First-principles data

amorphous HfO$_{2}$ with 6.7 OH groups/nm², Mo atom (bonded to 4 N, and to 2 O of the surface) of intact adsorbed Mo(NMe2)4, at a coverage of 0.84/nm²
functional: HSE06 ΔSCF on r2SCAN+rVV10 geometries
remark: not checked against measurements; one small patch, and a learned potential made the glass; a lower magnetic state wasn't used; at best metastable, as a reacted form is lower; less sure for a transition metal in a compound
core-level Mo 3d5/2 binding-energy shift (relative to Mo bonded to 4 N in gaseous Mo(NMe2)4): 0.02 eV